DFT results

According to r2SCAN+rVV10, a neutral F vacancy (next to 1 Au) in CuAuF5 (C2/c) (28-atom cell) has a total spin magnetic moment of the cell of 3 Bohr magnetons and a largest atomic spin magnetic moment of 0.786 Bohr magnetons. At the LDA level, a neutral Br vacancy (site 1 of 2) in CsSnFBr2 (P-1) (30-atom cell) shows a total spin magnetic moment of the cell of 1 Bohr magnetons and a largest atomic spin magnetic moment of 0.689 Bohr magnetons. According to MS1, neutral interstitial barium in BaHAt (P4/nmm) (supercell of 24 atoms) has a total spin magnetic moment of the cell of 1.999 Bohr magnetons and a largest atomic spin magnetic moment of 0.117 Bohr magnetons. According to r²SCAN, molybdenum substituting for lead in B1 lead monosulfide (substitution level 1/16) (remark: doubtful: the moment doesn't fit the electron count, so bands are partly filled on this k-mesh) has a total spin magnetic moment of the cell of 3.557 Bohr magnetons and a largest atomic spin magnetic moment of 2.558 Bohr magnetons. According to r2SCAN+D3(BJ), neutral interstitial bromine in TaCl3Br (Immm) (supercell of 30 atoms) has a total spin magnetic moment of the cell of 1 Bohr magnetons and a largest atomic spin magnetic moment of 0.299 Bohr magnetons. At the LDA level, Mn substituting for Sn in α-PbO2-type SnO2 (Pbcn) (12.5% Mn) shows a total spin magnetic moment of the cell of 3 Bohr magnetons and a largest atomic spin magnetic moment of 2.863 Bohr magnetons. According to r2SCAN0, a neutral nitrogen vacancy (next to 1 In and 5 Sc) in In2Sc3YN6 (Amm2) (supercell of 24 atoms) (remark: doubtful) has a total spin magnetic moment of the cell of 0.498 Bohr magnetons and a largest atomic spin magnetic moment of 0.058 Bohr magnetons. According to TASK, lead substituting for indium in indium pyrosilicate (C2/m) (substitution level 1/6) has a total spin magnetic moment of the cell of 1 Bohr magnetons and a largest atomic spin magnetic moment of 0.294 Bohr magnetons.